Calculated properties

With one-shot HSE06 on r²SCAN+rVV10 orbitals and geometries, we obtain for an isolated slab with 6 metal-atom layers built from bulk P21/c HfO2 in the (111) orientation (bare, doped with 1 Al for Hf and 1 interstitial H per 49 Å² cell, dopants in the middle layers) (remark: not checked against measurements) a solution energy (taking up corundum and H2O and giving off monoclinic HfO2) of 1.151 eV per Al.